First-principles data

formula, space group, functional, remark, result, expt.
beta-cristobalite silica, "Fd-3m, no. 227", r2SCANh, -, calculated Eg 6.84 eV, SiO2 (phase not stated): band gap = 9.0 eV (300 K)
O5 Sb1 Ta1, "Pm, no. 6", DFT-LDA, without LO-TO splitting, highest-frequency Γ mode without LO–TO splitting 904 cm^-1, -